{"formula": "amorphous Si75Zr25 oxynitride with 14% N", "xc": "r²SCAN+rVV10", "remark": "a learned potential made the glass", "harmonic heat capacity at 100 K [kJ/(kg K)]": 0.219, "harmonic heat capacity at 150 K [kJ/(kg K)]": 0.346, "harmonic heat capacity at 200 K [kJ/(kg K)]": 0.452, "harmonic heat capacity at 250 K [kJ/(kg K)]": 0.539, "harmonic heat capacity at 300 K [kJ/(kg K)]": 0.611, "harmonic heat capacity at 400 K [kJ/(kg K)]": 0.717}
{"formula": "amorphous Al0.46Hf0.24Si0.17Zr0.13O1.77", "xc": "r²SCAN+rVV10", "remark": "a learned potential made the glass", "ρ [g/cm3]": 5.104, "Young's modulus of elasticity [GPa]": 138.472, "mean coordination of the cations": 5.154, "mean bond length [Å]": 1.931, "energy of formation ΔEf [eV atom⁻¹]": -3.352}